{"compound": "Ag4Au4Sn", "space_group": "I4/mmm", "method": "r²SCAN+rVV10", "E_form [eV per atom]": -0.05}
{"compound": "Ga3N5Sr3", "space_group": "No. 2", "method": "r2SCAN meta-GGA", "E_form [eV per atom]": -0.76}
{"compound": "AlB2-type B2Hf", "method": "r²SCAN+rVV10", "E_form [eV per atom]": -1.09, "experiment": "formation enthalpy -336.2 kJ/mol, or -1.161 eV/atom (hexagonal)"}
{"compound": "Gd2SeI2", "space_group": "R-3m", "method": "r²SCAN+rVV10", "E_form [eV per atom]": -1.76}
{"compound": "O4ReTl", "space_group": "No. 88", "method": "r2SCAN meta-GGA", "E_form [eV per atom]": -1.66}
{"compound": "orthorhombic GdInO3", "method": "r2SCAN meta-GGA", "E_form [eV per atom]": -2.77}
{"compound": "As3In4P", "space_group": "No. 215", "method": "r²SCAN+rVV10", "E_form [eV per atom]": -0.35}
{"compound": "L10 PdZn", "space_group": "P4/mmm", "method": "r2SCAN meta-GGA", "E_form [eV per atom]": -0.60}